Simulation summary

Pr2Ti2O5S2 (space group I4/mmm) / hybrid DFT (HSE06) (remark: 4f levels left out) / calculated band gap 2.05 eV
LaB2C2 (space group P4/mbm) / r2SCAN+rVV10 / spin polarisation of the current, negative for the minority spin 0.0 % / root-mean-square Fermi velocity 7.45 10⁵ m/s / lowest plasma frequency of any direction 3.64 eV / resistivity times mean free path 17.1 10⁻¹⁶ Ω m² / resistivity times mean free path, along the best axis 14.6 10⁻¹⁶ Ω m² / resistivity times mean free path, along the worst axis 26.5 10⁻¹⁶ Ω m²
RbK2Tl2Cl5 (space group Immm) / r2SCAN+rVV10 / density 3.90 g/cm³ / energy above competing phases 16 meV/atom / cohesive energy 3.24 eV/atom
SrIrGe3 (space group I4mm) / DFT (PBEsol) / energy of formation -0.58 eV per atom